First-principles data

compound & symmetry & functional & result \\
\hline
TlSeCN & P4/nmm & r2SCAN+rVV10 & minimum optical phonon frequency at q = 0 25 cm^-1; highest optical phonon frequency for q → 0 including the nonanalytic term 2102 cm^-1 \\
Cu$_2$CsI$_3$ & Cmcm & r2SCAN+rVV10 & minimum optical phonon frequency at q = 0 -34 cm^-1; highest optical phonon frequency for q → 0 including the nonanalytic term 157 cm^-1 \\
CsBiS$_2$O$_8$ & P$\bar{3}$ & r2SCAN+rVV10 & minimum optical phonon frequency at q = 0 -44 cm^-1; highest optical phonon frequency for q → 0 including the nonanalytic term 1268 cm^-1 \\
Sr(ClO3)2 & Fdd2 & r2SCAN+rVV10 & minimum optical phonon frequency at q = 0 -24 cm^-1; highest optical phonon frequency for q → 0 including the nonanalytic term 1088 cm^-1 \\
anti-Ruddlesden-Popper Sr$_4$Sb$_2$O & I4/mmm & r2SCAN+rVV10 & minimum optical phonon frequency at q = 0 11 cm^-1; highest optical phonon frequency for q → 0 including the nonanalytic term 348 cm^-1; mean infrared-active phonon frequency 11 cm^-1 \\
BaSiSe3 & Cmc21 & r2SCAN+rVV10 & minimum optical phonon frequency at q = 0 3 cm^-1; maximum zone-center phonon frequency without the nonanalytic correction 466 cm^-1 \\
lithium trifluoroberyllate & R$\bar{3}$ & r2SCAN+rVV10 & minimum optical phonon frequency at q = 0 79 cm^-1; highest optical phonon frequency for q → 0 including the nonanalytic term 996 cm^-1 \\
Ag$_2$LiCs$_3$Te$_3$ & P3m1 & r2SCAN+rVV10 & minimum optical phonon frequency at q = 0 29 cm^-1; highest optical phonon frequency for q → 0 including the nonanalytic term 319 cm^-1 \\
LuLiTe$_2$ & R$\bar{3}$m & r2SCAN+rVV10 & minimum optical phonon frequency at q = 0 96 cm^-1; highest optical phonon frequency for q → 0 including the nonanalytic term 283 cm^-1; mean infrared-active phonon frequency 131 cm^-1 \\
lead sulphide & I4$_1$/amd & r2SCAN+rVV10 & minimum optical phonon frequency at q = 0 -1 cm^-1; highest optical phonon frequency for q → 0 including the nonanalytic term 272 cm^-1 \\
InTeI & P2$_1$/c & r2SCAN+rVV10 & minimum optical phonon frequency at q = 0 25 cm^-1; highest optical phonon frequency for q → 0 including the nonanalytic term 199 cm^-1 \\
K$_2$SiAs$_2$ & Ibam & r2SCAN+rVV10 & minimum optical phonon frequency at q = 0 68 cm^-1; highest optical phonon frequency for q → 0 including the nonanalytic term 419 cm^-1 \\